Simulation summary

| formula | symmetry | theory | result |
|---|---|---|---|
| monoclinic Ir$_{2}$RuLa$_{6}$Br$_{3}$ | C2/m | r2SCAN+rVV10 | mean atomic volume 29.2 A^3/atom |
| orthorhombic Cr$_{2}$AlYSr$_{2}$O$_{7}$ | Ima2 | r2SCAN+U | bulk/shear modulus ratio 1.63; speed of longitudinal sound waves 6.45 km s⁻¹; v$_{t}$ 3.74 km s⁻¹; Debye sound velocity v$_{D}$ 4.15 km s⁻¹; θ$_{D}$ 525 K; amorphous limit of the lattice thermal conductivity 1.4 W/(m·K) |
| rhombohedral AuFrH$_{2}$ | R$\bar{3}$m | r2SCAN+rVV10 | mean atomic volume 23.1 A^3/atom |
| Dy2PtAl6Si4 | R-3m | DFT (r2SCAN) | C$_{11}$ 174 GPa; C$_{12}$ 63.4 GPa; C$_{13}$ 52.0 GPa; C$_{33}$ 159 GPa; C$_{44}$ 56.3 GPa; C$_{14}$ 12.8 GPa |
| RhSi4 | P3121 | DFT (r2SCAN) | rhodium 4d density of states at the Fermi energy per eV per rhodium atom 0.16; silicon 3p density of states at the Fermi energy per eV per silicon atom 0.25 |
| tetragonal Co$_{4}$Mn$_{3}$Cr | I4/mmm | DFT (r2SCAN) | absorption cross section per unit volume of a small sphere in water from 400 to 700 nm 12 μm²/μm³; absorption cross section per unit volume of a small sphere in water from 700 to 1350 nm 3.2 μm²/μm³ |
| triclinic C$_{8}$H$_{21}$Cl$_{2}$NOPdS$_{2}$ | P$\bar{1}$ | r2SCAN + SOC | band gap E$_{g}$ including spin-orbit coupling (r2SCAN) 2.88 eV |
| orthorhombic BeZnSe$_{2}$ | Pna2$_{1}$ | DFT (r2SCAN) | shear modulus μ 40.7 GPa; elastic modulus 103 GPa; Poisson ratio (ν) 0.26; ρ 4.88 g cm⁻³; bulk modulus 71.8 GPa; universal elastic anisotropy (A$_{U}$) 0.19 |